Relaxed structures from a DFT study of interstitial O near the interface of orthorhombic HfO2(100) on amorphous SiO2

They can include metastable forms and reference structures, such as a clean host or a free molecule. Learned potentials proposed many of the starting structures, and made any amorphous part.

A periodic cell (Hf100O349Si74), relaxed in HSE06:
523
Lattice="11.312 11.2991 0 -11.2096 11.2991 0 0 0 25.829" pbc="T T T"
O -1.613 7.976 0.017
O -0.089 10.22 0.038
O -1.567 19.27 0.01
O -0.048 21.521 0.041
O 6.765 12.382 0.142
O 2.875 6.015 0.154
O -6.325 7.64 0.221
O 4.94 7.645 0.221
O -4.499 12.373 0.152
O 2.923 17.308 0.169
O 0.344 6.769 0.327
O -4.024 8.844 0.262
O 7.239 8.849 0.269
O -1.939 13.205 0.288
O 9.324 13.212 0.3
O 0.386 18.062 0.326
O -8.819 10.916 0.388
O 2.451 10.924 0.389
O -6.342 15.448 0.426
O 4.922 15.451 0.42
Hf 2.45 13.137 0.941
Hf -2.139 15.414 0.949
Hf 1.136 16.253 0.95
Hf -2.182 4.119 0.953
Hf 1.094 4.963 0.963
Hf -8.815 13.133 0.951
Hf -7.717 9.29 1.085
Hf 3.549 9.299 1.092
Hf -0.008 8.574 1.195
Hf 0.039 19.87 1.191
Hf 4.615 5.877 1.288
Hf -4.456 10.681 1.261
Hf 6.805 10.692 1.255
Hf 4.669 17.173 1.294
Hf -3.066 7.382 1.403
Hf -0.788 11.909 1.428
Hf 10.471 11.907 1.436
Hf -5.334 14.091 1.355
Hf 5.931 14.095 1.35
Hf -3.018 18.678 1.402
O -2.504 10.708 1.749
O 8.753 10.709 1.751
O -6.992 12.905 1.789
O 4.273 12.907 1.783
O -0.349 14.998 1.843
O -0.394 3.706 1.852
O -4.707 6.192 1.881
O 1.855 8.431 1.898
O -4.659 17.487 1.879
O 1.901 19.728 1.896
O 2.011 3.389 2.438
O -5.953 10.056 2.399
O 5.316 10.056 2.399
O 0.992 12.393 2.445
O -3.544 14.622 2.418
O 7.72 14.626 2.418
O 2.06 14.696 2.423
O 0.938 1.091 2.455
O -2.406 5.593 2.575
O -7.113 7.88 2.643
O -1.376 7.906 2.557
O 4.152 7.876 2.643
O -2.358 16.89 2.572
O -1.327 19.203 2.554
O 3.202 5.564 2.651
O -0.268 10.193 2.67
O -4.751 12.313 2.721
O 6.513 12.318 2.711
O 3.262 16.868 2.662
O -0.22 21.489 2.674
O 0.718 6.123 2.945
O 0.769 17.419 2.945
O -3.785 8.648 2.981
O 7.479 8.634 2.99
O -8.248 10.683 3.027
O 3.019 10.681 3.019
O -5.921 15.298 3.033
O 5.342 15.303 3.026
O -1.493 1.625 3.112
O -1.445 12.922 3.106
Hf 0.259 2.836 3.611
Hf -4.231 5.098 3.639
Hf 2.416 7.296 3.61
Hf -6.621 11.81 3.599
Hf 4.646 11.814 3.596
Hf 0.307 14.138 3.602
Hf -4.18 16.395 3.64
Hf 2.462 18.596 3.61
Hf -2.023 9.66 3.707
Hf 9.235 9.657 3.709
Hf 3.418 4.055 4.01
Hf -0.997 6.279 4.014
Hf -5.631 8.558 3.959
Hf 5.634 8.556 3.96
Hf -10.004 10.832 3.98
Hf 1.261 10.834 3.971
Hf -3.292 13.106 4.013
Hf 7.969 13.107 4.01
Hf 3.467 15.357 4.008
Hf -0.947 17.576 4.012
O -0.956 4.223 4.523
O -5.455 6.503 4.48
O 5.801 6.499 4.479
O 1.249 8.75 4.502
O -3.192 11.058 4.527
O 8.063 11.058 4.52
O -7.726 13.263 4.465
O 3.53 13.265 4.452
O -0.912 15.521 4.515
O 1.298 20.05 4.504
O 0.509 1.284 5.03
O -1.731 8.075 5.045
O -6.217 10.317 5.014
O 5.044 10.317 5.011
O 0.559 12.583 5.01
O -3.938 14.856 5.049
O 7.324 14.856 5.048
O -1.68 19.374 5.046
O 2.739 5.801 5.109
O 2.787 17.105 5.112
O 1.67 3.534 5.215
O -2.825 5.804 5.199
O 3.926 8.048 5.239
O -7.334 8.051 5.24
O -0.587 10.338 5.244
O 1.716 14.839 5.202
O -2.777 17.106 5.197
O -0.538 21.636 5.248
O -5.054 12.594 5.304
O 6.197 12.597 5.284
O 0.171 6.51 5.723
O -4.338 8.793 5.675
O 6.919 8.794 5.678
O -8.811 11.047 5.72
O 2.453 11.046 5.709
O -2.084 13.322 5.749
O 9.175 13.317 5.749
O -6.557 15.547 5.717
O 4.702 15.553 5.709
O 0.217 17.811 5.722
Hf -2.192 4.067 6.277
Hf 4.553 6.317 6.262
Hf 0.07 8.597 6.252
Hf -4.44 10.85 6.263
Hf 6.821 10.856 6.26
Hf -8.918 13.09 6.269
Hf 2.332 13.094 6.252
Hf -2.145 15.371 6.276
Hf 4.602 17.621 6.263
Hf 0.116 19.897 6.259
Hf 1.354 5.11 6.649
Hf -3.179 7.395 6.581
Hf -7.635 9.637 6.603
Hf 3.63 9.636 6.595
Hf -0.896 11.926 6.596
Hf 10.371 11.924 6.603
Hf -5.378 14.165 6.65
Hf 5.885 14.169 6.637
Hf 1.403 16.415 6.645
Hf -3.128 18.699 6.583
O -4.864 6.201 7.105
O 1.908 8.52 7.127
O -4.816 17.505 7.106
O 1.959 19.809 7.122
O -0.368 3.953 7.17
O -2.625 10.786 7.16
O 8.638 10.782 7.151
O -7.1 13.033 7.176
O 4.152 13.041 7.164
O -0.318 15.259 7.158
O 0.832 1.137 7.615
O -1.401 7.928 7.626
O -5.877 10.201 7.631
O 5.386 10.202 7.631
O 0.872 12.433 7.574
O -1.355 19.234 7.629
O 3.141 5.64 7.677
O -3.605 14.725 7.702
O 7.658 14.721 7.697
O 3.191 16.94 7.677
O -2.516 5.66 7.815
O -7.002 7.941 7.837
O 4.258 7.943 7.838
O -0.268 10.172 7.796
O -2.468 16.963 7.811
O -0.216 21.478 7.807
O 1.977 3.38 7.915
O -4.716 12.451 7.942
O 6.534 12.458 7.903
O 2.028 14.678 7.899
O 0.766 6.239 8.337
O -3.762 8.528 8.318
O 7.492 8.514 8.328
O 0.814 17.542 8.336
O -1.522 1.723 8.399
O -8.209 10.771 8.367
O 3.06 10.779 8.351
O -1.476 13.035 8.412
O -5.97 15.242 8.412
O 5.288 15.234 8.405
Hf 0.18 2.865 8.933
Hf -4.338 5.184 8.885
Hf 2.494 7.398 8.859
Hf -2.073 9.697 8.854
Hf 9.176 9.712 8.874
Hf -6.491 11.926 8.925
Hf 4.756 11.949 8.896
Hf 0.227 14.17 8.919
Hf -4.288 16.494 8.887
Hf 2.541 18.705 8.856
Hf 1.214 10.78 9.13
Hf -1.09 6.391 9.166
Hf -10.061 10.796 9.155
Hf -1.047 17.694 9.163
Hf 3.416 4.027 9.325
Hf -5.579 8.664 9.269
Hf 5.678 8.659 9.265
Hf -3.314 13.214 9.329
Hf 7.951 13.191 9.305
Hf 3.458 15.321 9.316
O 1.208 8.73 9.645
O 1.26 20.051 9.64
O -5.576 6.569 9.669
O 5.674 6.573 9.673
O -0.97 4.33 9.815
O -0.944 15.624 9.801
O -3.024 11.214 9.938
O 8.095 11.175 9.875
O 3.547 13.247 9.942
O -7.692 13.252 9.941
O 0.675 12.517 10.083
O 0.581 1.224 10.166
O 2.723 5.815 10.238
O -1.702 8.13 10.211
O -6.112 10.426 10.22
O 5.117 10.436 10.213
O 2.775 17.114 10.231
O -1.656 19.433 10.213
O -0.599 10.337 10.328
O -2.875 5.932 10.372
O -3.938 15 10.389
O 7.333 14.982 10.384
O -2.834 17.249 10.373
O -0.584 21.655 10.351
O -7.385 8.161 10.498
O 3.87 8.165 10.516
O 6.164 12.766 10.548
O 1.614 3.528 10.604
O -5.056 12.746 10.593
O 1.646 14.834 10.587
O -4.287 8.912 10.941
O -2.122 2.175 11.047
O 0.002 6.537 11.001
O 6.959 8.928 10.953
O -6.581 15.582 11.038
O 4.685 15.583 11.021
O 0.045 17.833 10.99
O -8.979 10.839 11.108
O 2.25 10.813 11.097
O -2.105 13.498 11.131
Hf 4.447 6.38 11.421
Hf 0.116 8.632 11.414
Hf 4.5 17.674 11.405
Hf 0.158 19.938 11.405
Hf -2.244 4.236 11.464
Hf 6.636 10.945 11.547
Hf -8.991 12.87 11.494
Hf 2.215 12.852 11.475
Hf -2.199 15.561 11.47
Hf -4.551 10.923 11.633
Hf -1.264 11.708 11.647
Hf 10.181 11.822 11.745
Hf 1.239 5.255 11.837
Hf -3.055 7.521 11.813
Hf 1.288 16.563 11.823
Hf -3.008 18.834 11.827
O -4.896 6.322 12.131
Hf -5.304 14.344 12.087
Hf 5.944 14.343 12.067
O -4.847 17.632 12.14
O 1.87 19.487 12.242
O 1.802 8.21 12.285
Hf -7.923 9.445 12.268
Hf 3.322 9.465 12.285
O -0.427 3.944 12.495
O 8.48 10.901 12.52
O -0.384 15.282 12.478
O -2.823 11.037 12.554
O 0.336 12.778 12.582
O 0.436 1.493 12.692
O 3.004 5.817 12.807
O 3.077 17.075 12.802
O -2.488 5.771 12.946
O -1.396 8.155 12.859
O -0.307 10.286 12.899
O 3.537 12.312 12.904
O -7.698 12.376 12.935
O -1.338 19.453 12.859
O -0.162 21.529 12.892
O 5.158 10.349 13.014
O -6.106 10.374 13.033
O 6.156 12.528 13.036
O -2.442 17.088 12.958
O -6.646 7.713 13.123
O 4.609 7.713 13.147
O -5.097 12.565 13.104
O 1.959 14.563 13.218
O -3.732 15.088 13.194
O 7.51 15.082 13.179
O 1.943 3.351 13.258
Si 0.349 2.908 13.45
O 8.994 11.951 13.39
Si 0.344 14.17 13.377
Si -5.171 7.188 13.541
O -3.985 8.228 13.517
O 7.278 8.23 13.532
Si 6.087 7.195 13.555
O 4.604 14.691 13.554
O -6.62 14.759 13.583
Si -6.404 11.826 13.748
Si 4.848 11.805 13.719
O 0.873 17.125 13.749
O 0.808 5.829 13.765
Si -0.958 9.259 13.989
Si -0.856 20.538 13.992
Si -3.451 5.126 14.106
O -8.533 9.83 14.135
Si -3.398 16.435 14.119
O 2.711 9.862 14.155
Si 2.284 6.132 14.3
Si 3.223 14.78 14.343
Si 2.352 17.391 14.289
Si 3.213 3.551 14.374
O -4.79 5.97 14.582
O -4.739 17.274 14.594
O 0.311 8.722 14.812
O -0.192 13.994 14.838
O 0.398 19.962 14.815
O -0.214 2.717 14.897
O -2.092 9.589 15.094
O 9.223 9.57 15.099
O 2.952 16.151 15.142
Si 1.969 20.186 15.146
O 2.936 4.925 15.165
O 2.538 7.449 15.17
Si 1.882 8.931 15.161
O 2.636 18.705 15.156
O 4.833 11.975 15.343
O -2.565 4.975 15.443
O -6.443 11.984 15.375
O 2.903 13.612 15.422
O -8.33 13.68 15.448
O -2.518 16.277 15.46
O 0.422 11.601 15.945
O -10.799 11.601 15.977
Si -0.224 1.76 16.197
Si -0.17 13.077 16.164
Si -7.099 13.138 16.338
Si 4.149 13.108 16.315
O -1.77 7.345 16.414
O -1.704 18.637 16.437
O 5.071 14.448 16.483
O -6.148 14.457 16.513
Si -2.082 8.931 16.589
O -1.723 12.894 16.563
O 9.536 12.856 16.588
Si -1.981 20.23 16.599
Si -1.874 5.761 16.69
O -9.407 9.506 16.659
O 1.799 9.535 16.682
Si -1.813 17.056 16.704
O -0.485 5.005 17.045
O -0.418 16.304 17.033
Si 0.555 10.47 17.122
Si 0.676 21.745 17.124
O 7.509 14.383 17.24
O 0.544 2.612 17.337
O 0.625 13.933 17.279
O -3.725 14.38 17.31
O -3.506 9.132 17.389
O 7.808 9.151 17.403
O -0.85 9.668 17.362
O -0.732 20.946 17.365
Si -5.182 14.892 17.731
Si 6.054 14.885 17.688
O -7.53 12.703 17.843
O 3.729 12.671 17.824
Si -2.525 13.468 17.834
Si 8.692 13.473 17.811
Si -0.233 3.8 18.113
O -2.674 5.57 18.063
Si -0.142 15.102 18.094
O -5.127 16.466 18.132
O 6.106 16.456 18.101
O -2.591 16.85 18.09
O -10.278 11.241 18.491
O 0.849 11.316 18.474
O -1.6 3.103 18.67
O -3.134 12.232 18.655
O 8.026 12.277 18.654
O -1.484 14.382 18.682
Si -4.216 8.9 18.857
Si 7.088 8.909 18.863
Si -3.965 5.801 18.96
O -5.664 14.062 19.027
O 5.584 14.057 18.989
Si -3.88 17.107 18.986
O 5.472 9.042 19.146
O -5.828 9.053 19.153
O 0.638 4.301 19.347
O -3.994 7.368 19.259
O 7.327 7.379 19.27
Si 4.289 13.148 19.29
Si -6.967 13.159 19.312
O 0.738 15.613 19.318
O 1.27 6.867 19.659
O 1.309 18.19 19.674
O -3.49 9.922 19.875
O 7.789 9.948 19.886
Si 0.33 10.913 19.949
O 10.055 11.284 19.923
Si 8.477 11.402 19.928
Si 0.388 22.225 19.936
O 0.572 9.338 20.008
Si -2.787 11.365 19.965
O -1.218 11.205 20.12
O 4.754 11.848 20.101
O -6.51 11.85 20.113
O 0.556 20.647 20.108
O 3.328 13.962 20.331
O -3.822 5.057 20.379
Si 1.146 5.414 20.362
O -8.205 8.722 20.382
O 3.092 8.682 20.369
O -7.924 13.967 20.358
O -3.757 16.368 20.41
Si 1.218 16.723 20.352
Si 1.554 8.202 20.529
Si -6.598 8.783 20.576
Si 4.695 8.77 20.566
Si 1.579 19.517 20.563
O 2.614 5.087 20.912
O 2.693 16.4 20.888
O 1.076 11.72 21.113
O -10.258 11.762 21.128
O -3.273 12.189 21.239
O 5.128 15.624 21.188
O -6.143 15.663 21.199
O -6.097 7.436 21.324
O 5.207 7.432 21.323
O 8.087 12.201 21.252
Si 3.558 3.901 21.409
Si 3.61 15.19 21.387
O 0.247 16.792 21.65
O 0.172 5.517 21.654
O -6.22 9.916 21.674
O 5.054 9.912 21.66
Si -6.543 11.485 21.692
Si 4.746 11.482 21.68
Si -4.64 15.922 21.681
Si 6.626 15.912 21.664
O 1.061 7.935 22.054
O 1.13 19.207 22.091
O -4.002 14.563 22.249
O 7.288 14.567 22.238
O -7.973 11.743 22.334
O 3.334 11.757 22.354
Si -3.997 12.969 22.411
Si 7.313 12.972 22.399
Si -9.54 11.969 22.542
Si 1.758 11.951 22.54
O -5.491 12.374 22.534
O 5.826 12.358 22.497
O -4.778 5.771 22.795
Si 0.449 6.626 22.807
O -4.719 17.07 22.824
Si 0.506 17.892 22.817
Si -5.812 7.018 22.864
Si 5.464 7.026 22.871
O 3.36 3.659 23.005
O 3.399 14.955 22.982
O 1.375 2.14 23.147
O 1.432 13.419 23.136
O 4.083 6.706 23.627
O 4.129 17.981 23.635
O -0.905 6.769 23.669
O -5.102 8.213 23.723
O 6.171 8.225 23.727
O -10.033 10.886 23.653
O 1.259 10.871 23.651
O -0.856 18.043 23.663
O 1.614 6.232 23.835
O -3.14 12.702 23.762
O 8.147 12.713 23.766
O 1.662 17.493 23.855
Si 2.503 2.845 24.117
Si 2.552 14.142 24.103
Si 2.823 6.963 24.643
Si 2.87 18.243 24.649
O -7.908 13.034 24.949
O 3.361 13.043 24.942
O 2.656 8.484 25.155
Si -5.397 8.673 25.224
Si 5.868 8.68 25.228
Si -10.119 11.065 25.238
Si 1.153 11.062 25.234
O 2.701 19.768 25.15
Si -1.111 6.434 25.256
Si -3.31 13.217 25.256
Si 7.96 13.226 25.257
Si -1.068 17.726 25.253
O 1.873 3.573 25.484
O -0.621 4.789 25.513
O 1.917 14.87 25.466
O -0.579 16.081 25.508
O -6.066 10.095 25.617
O 5.199 10.102 25.619
O -3.8 14.713 25.617
O 7.469 14.723 25.617
O 0.582 1.229 25.763
O -2.656 5.889 25.805
O 0.637 12.525 25.751
O -2.613 17.184 25.804
